DFT results

Formula  Symmetry  Method  Result
Nb3As  #223  PBEsol+DMFT  largest persistent d-electron local moment in the paramagnet 0.108 Bohr magnetons; maximum instantaneous local moment of a d shell 1.723 Bohr magnetons; quasi-particle mass in units of the bare band mass 1.100
CrCo2Al  #139  PBEsol+DMFT  largest persistent d-electron local moment in the paramagnet 2.238 Bohr magnetons; maximum instantaneous local moment of a d shell 2.840 Bohr magnetons